Relaxed structures from a DFT study of the reaction N2H4(g) → N2H3* + H* (dissociative adsorption; N2H3 goes to the Al adatom and H to the N rest atom) at an adatom and the nearest rest atom (bare Al and bare N) on clean AlN(000-1)-2×2 with Al adatoms

They can include metastable forms and reference structures, such as a clean host or a free molecule. Learned potentials proposed many of the starting structures, and made any amorphous part.

A slab (Al51H22N53), relaxed in r2SCAN+rVV10 with the first 45 atoms held:
126
Lattice="10.7519 0 0 -5.3759 9.3114 0 0 0 27.5" pbc="T T F"
H 0.842 0.057 6
H 2.317 0.795 6
H 7.594 2.252 6
H 6.218 3.161 6
H 7.692 3.899 6
H 2.218 5.356 6
H 0.842 6.265 6
H 2.317 7.003 6
H -3.158 8.459 6
N 1.792 0 6.337
N 7.168 3.104 6.337
N 1.792 6.208 6.337
H 7.168 0 6.707
H -0.896 1.552 6.707
H 4.48 1.552 6.707
H 1.792 3.104 6.707
H -0.896 4.656 6.707
H 4.48 4.656 6.707
H -3.584 6.208 6.707
H -0.896 7.76 6.707
H 4.48 7.76 6.707
Al 1.792 0 8.287
Al 7.168 0 8.287
Al -0.896 1.552 8.287
Al 4.48 1.552 8.287
Al 1.792 3.104 8.287
Al 7.168 3.104 8.287
Al -0.896 4.656 8.287
Al 4.48 4.656 8.287
Al -3.584 6.208 8.287
Al 1.792 6.208 8.287
Al -0.896 7.76 8.287
Al 4.48 7.76 8.287
N 3.584 0 8.875
N 8.96 0 8.875
N 0.896 1.552 8.875
N 6.272 1.552 8.875
N -1.792 3.104 8.875
N 3.584 3.104 8.875
N 0.896 4.656 8.875
N 6.272 4.656 8.875
N -1.792 6.208 8.875
N 3.584 6.208 8.875
N -4.48 7.76 8.875
N 0.896 7.76 8.875
Al 8.96 0.002 10.755
Al 0.897 1.55 10.752
Al 6.274 1.553 10.766
Al 3.583 3.104 10.757
Al 8.958 3.102 10.767
Al 0.898 4.656 10.766
Al 6.273 4.654 10.751
Al -1.793 6.208 10.757
Al 3.581 6.205 10.765
Al -4.476 7.762 10.764
Al 0.897 7.758 10.751
Al -1.795 9.31 10.767
N 4.482 7.76 11.35
N 1.785 0.01 11.389
N 4.481 1.55 11.356
N -0.883 1.552 11.384
N 1.784 3.092 11.381
N 7.163 3.114 11.384
N -0.896 4.655 11.356
N 4.494 4.656 11.378
N 1.785 6.218 11.382
N 7.16 6.199 11.382
N -0.884 7.76 11.381
N 1.786 9.301 11.381
Al 4.478 1.554 13.228
Al -0.892 4.655 13.229
Al 4.479 7.759 13.215
Al 1.781 0.015 13.277
Al -0.877 1.551 13.272
Al 1.785 3.091 13.269
Al 7.163 3.117 13.27
Al 4.496 4.653 13.264
Al 1.782 6.22 13.268
Al 7.159 6.194 13.268
Al -0.881 7.761 13.268
Al 1.784 9.297 13.268
N 8.96 -0.001 13.823
N 6.277 1.551 13.819
N 3.581 3.108 13.816
N 8.96 3.098 13.82
N 0.901 4.655 13.818
N -1.796 6.212 13.82
N 3.585 6.207 13.802
N 6.27 7.759 13.827
N -1.796 9.308 13.819
N 0.897 1.553 14.027
N 6.276 4.655 14.012
N 0.894 7.762 14.015
Al 3.639 0.103 15.674
Al 6.155 1.551 15.673
Al 3.632 3.028 15.681
Al -1.729 3.203 15.674
Al 0.808 4.66 15.682
Al -1.733 6.106 15.675
Al 3.626 6.279 15.653
Al 6.148 7.757 15.682
Al 3.641 9.207 15.677
Al 0.907 1.572 16.016
Al 6.257 4.65 15.989
Al 0.903 7.743 15.996
N 4.475 1.561 16.25
N -0.884 4.656 16.25
N 4.463 7.739 16.277
N 7.229 0.103 16.433
N 9.735 1.548 16.432
N 7.231 2.998 16.425
N 4.363 4.659 16.419
N 1.859 6.106 16.419
N -3.529 6.311 16.438
N -1.019 7.76 16.427
N -3.528 9.204 16.432
N 1.86 3.221 16.451
Al 8.064 1.554 17.234
Al -2.686 7.761 17.235
Al 2.696 4.669 17.314
H 3.679 7.001 18.398
H 4.806 5.929 18.624
N 4.016 6.348 19.121
N 3.019 5.252 19.163
H 2.193 5.647 19.605
H 3.386 4.568 19.82

A slab (Al51H22N53), relaxed in r2SCAN+rVV10 with the first 45 atoms held:
126
Lattice="10.7519 0 0 -5.3759 9.3114 0 0 0 27.5" pbc="T T F"
H 0.842 0.057 6
H 2.317 0.795 6
H 7.594 2.252 6
H 6.218 3.161 6
H 7.692 3.899 6
H 2.218 5.356 6
H 0.842 6.265 6
H 2.317 7.003 6
H -3.158 8.459 6
N 1.792 0 6.337
N 7.168 3.104 6.337
N 1.792 6.208 6.337
H 7.168 0 6.707
H -0.896 1.552 6.707
H 4.48 1.552 6.707
H 1.792 3.104 6.707
H -0.896 4.656 6.707
H 4.48 4.656 6.707
H -3.584 6.208 6.707
H -0.896 7.76 6.707
H 4.48 7.76 6.707
Al 1.792 0 8.287
Al 7.168 0 8.287
Al -0.896 1.552 8.287
Al 4.48 1.552 8.287
Al 1.792 3.104 8.287
Al 7.168 3.104 8.287
Al -0.896 4.656 8.287
Al 4.48 4.656 8.287
Al -3.584 6.208 8.287
Al 1.792 6.208 8.287
Al -0.896 7.76 8.287
Al 4.48 7.76 8.287
N 3.584 0 8.875
N 8.96 0 8.875
N 0.896 1.552 8.875
N 6.272 1.552 8.875
N -1.792 3.104 8.875
N 3.584 3.104 8.875
N 0.896 4.656 8.875
N 6.272 4.656 8.875
N -1.792 6.208 8.875
N 3.584 6.208 8.875
N -4.48 7.76 8.875
N 0.896 7.76 8.875
Al 8.959 0 10.757
Al 0.897 1.55 10.751
Al 6.276 1.552 10.764
Al 3.583 3.106 10.756
Al 8.957 3.103 10.766
Al 0.898 4.658 10.766
Al 6.273 4.654 10.751
Al -1.792 6.209 10.758
Al 3.581 6.207 10.766
Al -4.478 7.761 10.766
Al 0.897 7.758 10.752
Al -1.794 9.309 10.764
N 4.482 1.549 11.349
N 1.788 0.01 11.386
N -0.884 1.552 11.38
N 1.784 3.093 11.378
N 7.161 3.113 11.385
N -0.896 4.655 11.356
N 4.493 4.657 11.379
N 1.785 6.219 11.385
N 7.161 6.198 11.381
N -0.883 7.762 11.386
N 4.481 7.759 11.356
N 1.784 9.301 11.385
Al 4.48 1.552 13.214
Al -0.892 4.656 13.228
Al 4.478 7.756 13.228
Al 1.785 0.014 13.271
Al -0.882 1.55 13.266
Al 1.781 3.091 13.263
Al 7.16 3.118 13.27
Al 4.496 4.658 13.265
Al 1.785 6.22 13.272
Al 7.162 6.194 13.267
Al -0.877 7.762 13.274
Al 1.781 9.296 13.273
N 3.585 0.003 13.828
N 8.956 0.003 13.819
N 6.27 1.552 13.825
N 3.584 3.103 13.8
N 8.957 3.099 13.818
N 0.901 4.656 13.817
N -1.793 6.213 13.819
N 3.582 6.203 13.818
N -4.474 7.76 13.821
N 0.893 1.549 14.012
N 6.276 4.656 14.014
N 0.897 7.758 14.028
Al 3.625 3.033 15.65
Al 3.645 0.108 15.684
Al 6.153 1.555 15.679
Al -1.733 3.205 15.673
Al 0.807 4.652 15.681
Al -1.73 6.109 15.673
Al 3.632 6.28 15.682
Al 6.155 7.759 15.676
Al 3.638 9.206 15.673
Al 0.898 1.568 15.987
Al 6.254 4.657 15.994
Al 0.908 7.739 16.018
N -0.886 4.656 16.247
N 4.47 1.578 16.281
N 4.474 7.748 16.25
N 7.225 0.106 16.433
N 9.733 1.551 16.426
N 7.227 2.999 16.433
N 1.853 3.204 16.417
N 4.36 4.647 16.416
N -3.522 6.314 16.428
N -1.016 7.765 16.434
N -3.521 9.212 16.439
N 1.861 6.088 16.453
Al 8.067 1.551 17.234
Al -2.687 7.757 17.236
Al 2.697 4.638 17.314
H 4.147 2.521 18.354
H 2.64 2.183 18.66
N 3.449 2.616 19.111
N 3.086 4.051 19.151
H 3.901 4.53 19.527
H 2.363 4.136 19.861
